* Al2InGaN4 (space group Pm): PBE average volume per atom 12.2 Å^3/atom
* SnPtS2Se2 (space group Pm): HSE06@PBE computed largest energy gap near the Fermi level 1.230 eV, computed HOMO-LUMO energy gap ΔE<sub>HL</sub> 1.230 eV
* Ga<sub>4</sub>As<sub>3</sub>N (space group P-43m, #215): r2SCAN (remark: doubtful) density of states N(E) averaged over approximately E<sub>F</sub> ± 0.4 eV 0.066 states/eV per atom
* Al<sub>4</sub>RuMo (space group Cmmm, #65), (100) facet, slab thickness = 4.5 Å: vdW-DF-cx (remark: doubtful: it includes the strain energy of another functional's geometry) E<sub>surf</sub> 2.03 J m-2
* In<sub>6</sub>P<sub>4</sub>SbAs (space group Cm, #8): PBE (remark: doubtful: it includes the strain energy of another functional's geometry) E<sub>mix</sub> (ref. In<sub>3</sub>P<sub>2</sub>As and In<sub>3</sub>P<sub>2</sub>Sb, both Imm2) 3.443 meV per atom
* r-BN: rVV10 directionally averaged hole effective mass (harmonic mean) 0.938 m₀
* monoclinic NaN<sub>3</sub>, (100) facet, slab thickness = 8.9 Å: PBEsol computed minimum vertical band gap 4.313 eV
* Ta2Mo2CN (space group I-4m2), (100) surface, 8.7 Å film: PBEsol computed band gap 0.00 eV
* Al<sub>5</sub>GaP<sub>2</sub>As<sub>4</sub> (space group Cm, #8), (010) facet, slab thickness = 18.0 Å: PBE computed minimum vertical band gap 1.493 eV
* ZnMgO<sub>2</sub> (space group P3m1, #156), (11-20) facet, slab thickness = 9.9 Å: HSE06@PBE computed band gap 3.75 eV; vs experiment: Mg0.5Zn0.5O (alloy): band gap 4.5 eV (film, metastable solid solution)
* TiSiC<sub>2</sub> (space group P-4m2, #115): PET-OMat-S+D3(BJ) (machine-learned potential) average volume per atom 11.7 Å^3/atom
* PbCoNb (space group F-43m, #216), (110) facet, slab thickness = 8.5 Å: PBEsol average nearest-neighbor distance 2.447 angstrom, film thickness t from the outermost nuclear positions 7.036 angstrom, separation of the closest pair of atoms 2.326 angstrom
* WMoSe4 (space group Pmma), sheet, 2 layers: LDA directionally averaged hole effective mass (harmonic mean) 1.182 m₀
* AgAu<sub>3</sub> (space group C2/m, #12), (010) facet, slab thickness = 8.6 Å: PBEsol E<sub>surf</sub> 1.21 J m-2
* SnSiO<sub>4</sub> (space group Pc, #7), N incorporated on the O sublattice (N<sub>O</sub>) (site 3 of 4), 12.5% N doping: PW91 (remark: doubtful: the result may have an error that comes from the set-up or the analysis) computed largest energy gap near the Fermi level 1.737 eV
* AlInSb<sub>2</sub> (space group R3m, #160), (11-20) facet, slab thickness = 11.4 Å: PBE computed band gap 0.63 eV